Computed values

[PET-MAD-S 1.6 (machine-learned potential)] Cd3ZnSe4 (space group P3m1): volume per atom = 27.3 Å³/atom
[PET-OMat-S (machine-learned potential)] CSi₄ (space group R3m): volume per atom = 16.1 Å³/atom